Y-doped polar orthorhombic ZrO₂ (Pca2₁) with Y on 12.5% of cation sites and charge-compensating vacancies on 3.12% of O sites, (001) layer strained biaxially by 0%, random alloy modelled by a single Zr₂₈Y₄O₆₂ SQS, no domain walls, long axis as 1 and polarization direction as 3, fluorite taken as the nonpolar reference by r2SCAN+rVV10 (remark: not checked against measurements; a more distorted form of the stress-free polar phase is lower) => stiffness tensor element c11 340 GPa, stiffness tensor element c22 364 GPa, stiffness tensor element c33 376 GPa, stiffness tensor element c23 132 GPa, stiffness tensor element c13 118 GPa, stiffness tensor element c12 144 GPa
polar orthorhombic (Pca21) ZrO2 with N on 1.56% of the anion sites and Cl on 1.56% of the anion sites, stress-free, Zr32O62NCl cell, single domain, axis 1 the long one and 3 along the polarization as counted from fluorite by HSE06 (remark: not checked against measurements) => stiffness tensor element c11 340 GPa, stiffness tensor element c22 390 GPa, stiffness tensor element c33 384 GPa, stiffness tensor element c23 125 GPa, stiffness tensor element c13 91 GPa, stiffness tensor element c12 128 GPa
C-substituted o-ZrO₂ (Pca2₁, polar) with C on 1.56% of anion sites and compensating vacancies on 1.56% of O sites, zero stress, Zr₃₂CO₆₂ supercell, single domain, axis 1 ∥ long axis, axis 3 ∥ P (fluorite reference) by r2SCAN (remark: not checked against measurements) => stiffness tensor element c11 341 GPa, stiffness tensor element c22 400 GPa, stiffness tensor element c33 400 GPa, stiffness tensor element c23 134 GPa, stiffness tensor element c13 106 GPa, stiffness tensor element c12 134 GPa
polar orthorhombic (Pca21) HfO2 with Ga on 9.38% of the cation sites and V on 9.38% of the cation sites, stress-free, one quasi-random Hf26Ga3V3O64 cell, single domain, axis 1 the long one and 3 along the polarization as counted from fluorite by r2SCAN+rVV10 (remark: not checked against measurements) => stiffness tensor element c11 237 GPa, stiffness tensor element c22 360 GPa, stiffness tensor element c33 368 GPa, stiffness tensor element c23 131 GPa, stiffness tensor element c13 69 GPa, stiffness tensor element c12 97 GPa